Simulation summary

Ga<sub>5</sub>Tl<sub>3</sub>O<sub>12</sub> in Cm by r²SCAN+rVV10 → energy of formation -1.60 eV/atom